a free pair of neutral rubidium and lead atoms (classical trajectories on the repulsive branch of the lowest potential curve found, at the stated c.m. energy) was studied in scalar-relativistic PBE0 (remark: not checked against measurements), where its momentum-transport cross section for collisions at 100 eV equals 5.74 Å², its momentum-transport cross section for collisions at 300 eV equals 3.58 Å², its momentum-transport cross section for collisions at 1000 eV equals 2.02 Å² and its momentum-transport cross section for collisions at 3000 eV equals 1.10 Å². GaEt3 adsorbed on bare InP(110) (coverage 0.68 per nm², intact) was studied in RPBE-D3//r2SCAN+rVV10 (remark: the same calculation in r2SCAN+rVV10 missed its lab check), where its E_slab+ads − E_slab − E_ads,free equals -1.18 eV. Within optB88-vdW//rev-vdW-DF2, SiCl4(ads) → SiCl3(ads) + Cl(ads) on NiSi(111) with mixed Ni/Si termination (remark: not checked against measurements) is found to have a reaction energy E_rxn, non-interacting separate adsorbates of -1.53 eV. Within PBE0-D3(BJ), gaseous Sc(iPr)3 is found to have a total dipole moment of 0.89 D, an orbital energy of the HOMO of -5.60 eV, a computed HOMO-LUMO energy gap of 4.92 eV, a ZPE of 716.2 kJ mol⁻¹, a standard entropy S° at 298 K of 536 J/(mol K) and a calculated harmonic wavenumber of the strongest IR absorption band of 2972 cm^-1. A C atom (in C12H27HfO3; bonded to 3 H and C; one of 9 alike) of the adsorbed product of the step O-H* + Hf(OtBu)4 → O-Hf(OtBu)3* + tBuOH on hydroxylated α-Al2O3(0001) (15.3 bridging OH/nm²) (at a coverage of 0.73/nm²) was studied in r2SCAN ΔSCF on r2SCAN+rVV10 geometries (remark: its lab check passed, but had no case like this; the product may have lower forms), where its C 1s core-level binding energy (CLBE, from the surface's pre-adsorption vacuum level, aligned to one measured peak) equals 288.71 eV. Within PBEsol + defect scattering theory, interstitial Cl in Nb3Al (space group Pm-3n) (remark: not checked against measurements; the lattice has imaginary phonons in one or more functionals; may not be converged with the cell's size; a host atom left its site as it relaxed; may depend on the cell's size; another form has nearly the same energy) is found to have a residual resistivity per atomic percent in the dilute limit of 58.2 μΩ cm per at.%. Within PBEsol + Boltzmann transport with a constant mean free path, GeNb3S6 (space group P63/mcm) (after r2SCAN structural relaxation) (remark: the same calculation in r2SCAN missed its lab check; so anisotropic that a polycrystal's value can lie far from the mean) is found to have an ordinary RH (B ∥ a, B → 0, 295 K) of 11.3 ×10⁻¹⁰ m³/C, an ordinary Hall coefficient R0 in the low-field limit (T = 295 K, H ∥ c, negative for electrons) of 14.5 ×10⁻¹⁰ m³/C and a direction-averaged ordinary low-field Hall coefficient RH at 295 K (negative for electrons) of 12.4 ×10⁻¹⁰ m³/C. Within DFT-HSE06, a vacancy of Ge next to a vacancy of Si in zinc-blende SiGe (space group F-43m) (an ordered alloy, charge -1, spin 1/2, about C1 symmetry, nucleus: Si with 3 Ge at 2.40 to 2.51 Å, 5.75 Å from the atom with the most spin) (remark: the ground state is unsure; sensitive to the k-mesh; rough, as it's sensitive to the k-mesh; the isotropic part lacks core polarization) is found to have an isotropic HFCC of ²⁹Si of 70.2 MHz and an anisotropic ²⁹Si hyperfine constant b (A∥ = a + 2b) of 4.55 MHz. Within CCSD(T)//ωB97X-D3(BJ), the gas-phase reaction e + RhH(CO)2 → CO⁺ + RhH(CO) + 2e (remark: not checked against measurements) is found to have a thermochemical threshold at 0 K of 15.58 eV. gaseous P(CF3)2 (name: bis(trifluoromethyl)phosphorus) was studied in ωB97M-V//ωB97X-D3(BJ), where its P 3p AO contribution to the excess-electron MO (optimized anion) equals 86 %, its F 2p AO contribution to the excess-electron MO (optimized anion) equals 6 %, its C 2p AO contribution to the excess-electron MO (optimized anion) equals 6 % and its RMS radius of the excess-electron orbital in the relaxed anion equals 1.6 Å. An In atom (bonded to 5 O at 2.06 to 2.24 Å) in non-crystalline In–Ga–Zn oxide with [In]:[Ga]:[Zn] = 3:1:2 (quenched sample no. 3, free of defects) was studied in LAK on r2SCAN geometries (remark: such values missed their lab check, which had only other elements; a learned potential made the glass), where its ¹¹⁵In C_Q equals 267 MHz. Within ωB97M-V/C-PCM//B3LYP-D4 with no outer waters, the reaction [Mn(H2O)6]³⁺ + HO2⁻ ⇌ [Mn(HO2)(H2O)5]²⁺ + H2O in aqueous solution (ligand, in any protonation state: peroxide) (remark: the same calculation in ωB97M-V/SMD missed its lab check; spin-contaminated) is found to have a decadic logarithm of the complexation constant at 25 °C of 46.8. Within DD-PBE0 on r2SCAN geometries, an interstitial In atom in amorphous hydrogenated silicon nitride, a-SiN:H, containing 20 at.% H (ensemble mean over amorphous models, lowest-energy site in each) (remark: not checked against measurements; the glass is a bond-switching model; the guest binds to a flaw of the glass in some cells) is found to have a transition level (3+/1+) above Ev of 1.44 eV and a donor level (1+/0) above Ev of 3.88 eV. Within ωB97M-V//r2SCAN+rVV10, the reaction O-H* + MoF6 → O-MoF5* + HF on amorphous Ta2O5 with 4.7×10¹⁴ OH/cm² (surface cell area 1.27 nm²) (remark: r2SCAN+rVV10 missed its lab check on barriers; a lower path may exist; a proton moves first, over the path's highest saddle; one patch of a glass that a learned potential made; other bonds change too; the slab has a lower form) is found to have a transition-state energy (relative to the separated reactants, after a proton's move) of -1.46 eV. Within PBE0-D3(BJ), gaseous IrF5 is found to have a dipole moment (magnitude) of 1.26 D, an E(HOMO) of -9.49 eV, a computed HOMO–LUMO energy gap of 3.00 eV, a zero-point energy of 29.1 kJ mol⁻¹ and a standard entropy S° at 298 K of 371 J/(mol K). nitrogen incorporated in place of oxygen in an amorphous InGaZnO4 network quenched at 270 kelvin per picosecond (average over sites) was studied in HISS (remark: a learned potential made the glass; not checked against measurements, and a related check on crystals missed; a single hole may be bound too weakly), where its effective correlation energy U_eff equals 0.13 eV. an O vacancy near the interface of HfO2/SiO2 on Si(001) (0.3 Å into the Si from interface 1, the upper (001) face of Si against SiO2, total charge 0, reaction: Si-Si + H2O → Si-OH + H-Si) was studied in r2SCAN+rVV10 + transition-state theory with a kT/h prefactor (remark: one path at one site in one model; not checked against measurements), where its log10 of the zero-point-energy-corrected forward reaction frequency in Hz (s⁻¹) at 125 °C equals -25.8, its log10 of the zero-point-energy-corrected forward reaction frequency in Hz (s⁻¹) at 400 °C equals -9.8, its log10(k_reverse [s⁻¹]) at 125 °C, incl. ZPE equals -6.7 and its log10(k_reverse [s⁻¹]) at 400 °C, incl. ZPE equals 1.5. Within r2SCAN+rVV10, SiMe3F adsorbed on hydroxylated monoclinic HfO2(-111), with 2.3 terminal OH and 2.3 bridging OH per nm² (coverage 0.76 per nm², intact) (remark: not checked against measurements; at best metastable, as a reacted form is lower in r2SCAN+rVV10) is found to have an E_slab+ads − E_slab − E_ads,free of -1.05 eV. Within PBE0-D3(BJ)//ωB97X-D3(BJ), the electron-impact fragmentation of SnFI2 gas into the cation SnFI⁺ and the atomic anion I⁻ (remark: not checked against measurements) is found to have a thermochemical threshold at 0 K of 7.18 eV. Within transition-state theory with Eckart tunneling on ωB97M-V//ωB97X-D3(BJ), SiH2I2 + CH3 → SiHI2 + CH4 (abstraction, gas phase) is found to have a log10 of the high-pressure-limit rate constant (cm³ molecule⁻¹ s⁻¹) at 100 °C of -14.8, a log10 of the high-pressure-limit rate constant (cm³ molecule⁻¹ s⁻¹) at 200 °C of -14.3, a log10 of the high-pressure-limit rate constant (cm³ molecule⁻¹ s⁻¹) at 300 °C of -13.9 and a log10 of the high-pressure-limit rate constant (cm³ molecule⁻¹ s⁻¹) at 400 °C of -13.6. Within DFT (LDA), polar orthorhombic (Pca21) HfO2 with Al on 3.12% of the cation sites, Sc on 3.12% of the cation sites and compensating vacancies on 1.56% of the O sites (stress-free, one quasi-random Hf30AlScO63 cell, uniform polarization reversal with the polar and spacer layers swapping roles) (remark: the same calculation in r2SCAN+rVV10 missed its lab check; another path to the same state is lower; real films switch at far lower fields) is found to have a theoretical intrinsic coercivity from the steepest slope of the polarization-reversal path, forward of 20.0 MV/cm and a backward-switching intrinsic Ec, from the steepest gradient of the energy–polarization path of 16.7 MV/cm. Within rev-vdW-DF2, the reaction HCl* → Cl* + H* on Mo(321) (remark: not checked against measurements) is found to have a reaction energy E_rxn, non-interacting separate adsorbates of -2.77 eV. Within r2SCAN-D4//rev-vdW-DF2, gaseous BiI3 in the saturated vapor over solid BiI3 (R-3, layered, Z(primitive) = 2) (remark: the same calculation in rev-vdW-DF2 missed its lab check on differences between like compounds; melting and decomposition are ignored) is found to have an equilibrium mole fraction at the temperature corresponding to a vapor pressure of 1 mmHg of 1. Within RPBE + transition-state theory with r2SCAN vibrations, a vacant surface lattice site on (110)-oriented fcc Al (ideal truncation of the bulk crystal) (remark: the same calculation in r2SCAN missed its lab check on pure metals' adatoms; this ideal face wouldn't be stable in equilibrium) is found to have a log10 of the single-defect diffusivity in the [-110] direction in cm² s⁻¹ at 300 °C of -6.1.